{"formula": "Ru(chd)(CO)3 adsorbed on Ru(0001) precovered with 1.3 chd per nm²", "case": "1.59 nm² cell, chd: 1,3-cyclohexadiene", "xc": "rev-vdW-DF2", "remark": "this method missed its lab check on clean surfaces; the search may have missed a lower arrangement of the layer", "adsorption energy, with more negative values meaning stronger binding [eV]": -3.69, "coverage-induced change in adsorption energy from the clean surface (positive if weaker) [eV]": 0.05}
{"formula": "otherwise H-terminated 4H-SiC(0001) with bilayer steps", "case": "reaction CH3* → CH2* + H* (decomposition of an adsorbed fragment; the group's H moves to a surface C atom that is two bonds from its site) at two neighbouring atoms of a step's edge (C-CH3 and bare C), 2.62 nm² supercell", "xc": "r²SCAN+rVV10", "TS distance between the H and C atoms that become bonded [Å]": 1.48, "TS bond length of the C–H bond that is cleaved [Å]": 1.48, "lower bound on the imaginary frequency of the transition state [1/cm]": 1933}
{"formula": "parallel bilayer of Bi2Se3 on InSe in AbbA CaBcA stacking", "case": "registry given bottom first, anions in caps, strained to a shared lattice constant a", "xc": "HSE06-D3(BJ) on r²SCAN+rVV10 geometries", "remark": "not checked against measurements; sensitive to the layer spacing, which this method didn't relax", "energy relative to AbbA BcAbC stacking [meV per unit cell]": -2.40}
{"formula": "a-Si3N4 with 4.3 NH2/nm² and 4.3 NH/nm²", "case": "F atom (in F5Mo; bonded to Mo; F-Mo 1.88 Å; one of 4 alike) of reacted MoF6 (split into F5Mo (on N) and F (on Si)), areal coverage of 0.86 per square nanometer", "xc": "PBEsol ΔSCF on r²SCAN+rVV10 geometries", "remark": "its lab check passed, but had no case like this; one small patch, and a learned potential made the glass; the surface is metastable, as it has a lower form; other products may be lower", "fluorine 1s ionisation energy referred to the adsorbate-free surface's vacuum level after calibration against a single measured line [eV]": 688.79}
{"formula": "NH2/Mo5Si3(110) adlayer system with Si termination", "case": "supercell area of 1.01 nm²", "xc": "optB88-vdW//rev-vdW-DF2", "remark": "not checked against measurements", "E_f per adsorbate at 1.0 nm⁻² (average, referenced to NH3(g) and H2(g)) [eV]": -1.27, "E_f per adsorbate at 4.0 nm⁻² (average, referenced to NH3(g) and H2(g)) [eV]": -1.03, "E_f per adsorbate at 6.0 nm⁻² (average, referenced to NH3(g) and H2(g)) [eV]": -0.86, "E_f per adsorbate at 8.0 nm⁻² (average, referenced to NH3(g) and H2(g)) [eV]": -0.67, "E_f per adsorbate at 14.9 nm⁻² (average, referenced to NH3(g) and H2(g)) [eV]": -0.06}
{"formula": "In-Ga-Zn oxide (amorphous, 4:2:3 metal atomic ratio)", "case": "O atom (bonded to 1 In, 1 Ga and 2 Zn at 1.87 to 2.20 Å), no defects, quench #4", "xc": "LAK on r²SCAN geometries", "remark": "such values missed their lab check; a learned potential made the glass; the sign means little, as η is near 1", "¹⁷O quadrupolar coupling constant C_Q [MHz]": -2.08}
{"formula": "near-interface N-Si2 dangling bond in the Si3N4/Si(001) system", "case": "in the amorphous Si3N4, 0.1 Å away from interface 2", "xc": "r²SCAN", "remark": "one site in one model; one charge is only metastable; the same calculation in HSE06 missed its lab check", "thermodynamic transition level ε(+1/0) relative to the Si valence band maximum [eV]": -1.54}
{"formula": "CH3CCHCCH2* → CH3CCHCCH* + H* on Al/Co-terminated CoAl(110)", "xc": "rev-vdW-DF2", "remark": "not checked against measurements", "energy change of the surface reaction, each species adsorbed on its own [eV]": -0.69}
{"formula": "monoclinic HfO2", "case": "Co substitutional on Hf, charge +2, spin 3/2, about C1 symmetry, nucleus: O with 3 Hf at 2.06 to 2.12 Å, 5.2 Å from the atom with the most spin", "xc": "PBEsol on HSE06 geometries", "remark": "a lower, rearranged state exists; the ground state is unsure; another electronic state than HSE06's", "¹⁷O A_iso [MHz]": -2.77, "axial component of the ¹⁷O hyperfine tensor, (A∥ − A_iso)/2 [MHz]": -5.02, "nuclear quadrupole coupling constant of ¹⁷O [MHz]": -0.82, "spin density integrated over the atom's Voronoi cell [electrons]": 0.099}
{"formula": "vacuum-separated ZrO2 (111) slab containing 5 cation planes and constructed from the non-centrosymmetric orthorhombic structure (space group Pca2_1)", "case": "polarization along c, 1 F⁻ adsorbed on the positive surface and 1 O replaced by F on the negative surface per 46 Å² cell", "xc": "r²SCAN+rVV10", "remark": "the same calculation in HSE06 missed its lab check; the k-mesh can miss a band edge", "ionisation energy from the bulk band edge (polarisation's positive face) [eV]": 7.54, "ionization energy from the bulk VBM at the negative polar surface [eV]": 7.19}
{"formula": "bare (001) face of tetragonal-phase SrTiO3, terminated by a SrO plane", "case": "etch step *Sr + *OH + HBr(g) → *Sr-Br + H2O(g) (HBr turning OH into H2O, with its Br going to Sr; once the site has reacted with 1 HBr), 1.21 nm² supercell", "xc": "r²SCAN+rVV10", "Sr-Br distance in the product between the atoms that were meant to bond [Å]": 5.27}
{"formula": "gaseous SeCl4", "case": "name: selenium tetrachloride", "xc": "binary-encounter-Bethe (BEB) theory on Hartree-Fock orbitals with an ωB97M-V threshold", "remark": "not checked against measurements", "peak electron-impact total ionization cross section (TICS) [Å²]": 15.5, "incident electron energy at maximum ionization cross section [eV]": 70}
{"formula": "a-Al2O3 functionalized with OH at 7.2 groups/nm²", "case": "C atom (bonded to 3 H and S) of intact adsorbed MeSH, areal coverage of 0.90 per square nanometer", "xc": "r²SCAN ΔSCF on r²SCAN+rVV10 geometries", "remark": "not checked against measurements; one small patch, and a learned potential made the glass; the surface is metastable, as it has a lower form", "core-level C 1s binding-energy shift (relative to C bonded to 3 H and S in gaseous MeSH) [eV]": -0.51, "initial-state part of the C 1s shift (relative to C bonded to 3 H and S in gaseous MeSH) [eV]": 0.55, "final-state (screening) part of the C 1s shift (relative to C bonded to 3 H and S in gaseous MeSH) [eV]": -1.06}
{"formula": "the aqueous conversion of [WO(C4H4O5)(OH)2] (distorted octahedral, singlet, ligand bound by 1 alcohol O and 2 carboxyl O, protonated at carboxyl O) to [WO(C4H4O5)(OH)2(H2O)] (octahedral, singlet, ligand bound by 1 alcohol O and 1 carboxyl O, protonated at carboxyl O)", "case": "balanced by liquid water; ligand, in any protonation state: L-malate", "xc": "LC-ωPBE-D3(BJ)/SMD//B3LYP-D4 with no outer waters", "remark": "not checked against measurements", "standard Gibbs energy difference (products − reactants) at 25 °C [kJ mol⁻¹]": 9.1}
{"formula": "tetragonal BaTiO3", "case": "Mg substitutional on Ti, using elemental reference phases for the atomic chemical potentials", "xc": "r²SCAN with HSE06 band edges", "remark": "the perfect host is probably unstable at 0 K; not checked against measurements", "formation energy with the Fermi level at midgap [eV]": 3.81, "ground-state defect charge for EF − EV = Eg/2 [e]": -2}
{"formula": "single Ru adatom on bare CoSi2(111), ending in a Si-Co-Si trilayer", "xc": "r²SCAN+rVV10", "remark": "functionals disagree on its spin", "nearest Si neighbor distance at the minimum-energy binding site [Å]": 2.33, "perpendicular height over the clean surface's highest atom, in the most favorable site [Å]": 0.75, "Bader charge at the most stable site [e]": -0.61, "size of the adatom's Hirshfeld spin moment at its lowest-energy binding site [Bohr magnetons]": 1.08}